Calculated properties

crystal & symmetry & functional & resistivity rise at 300 K [% per K] & resistivity at 77 K [μΩ cm] & resistivity of 8nm wire along best of three axes at 300 K [μΩ cm] & current weighted mean free path at 300 K [nm] & Drude lifetime at 300 K [fs] & electronic thermal conductivity by Wiedemann Franz at 300 K [W/(m K)] \\
\hline
InSr3Zn & Cmcm & DFT-r2SCAN & 0.34 & 16 & 80 & 5.0 & 12 & 10 \\
PdRu4Sc5 & P4/mmm & DFT-r2SCAN & 0.37 & 1.1 & 13 & 15 & 21 & 95 \\